DFT results

compound & symmetry & case & functional & remark & result \\
\hline
quaternary Heusler VFeCoAl(110) & F-43m & 8.0 Å thick film & r2SCAN & doubtful & calculated Eg 0.00 eV \\
trigonal VS2 & P-3m1 & isolated sheet, 1L & PBE+D3(BJ) & - & vacuum work function 5.45 eV \\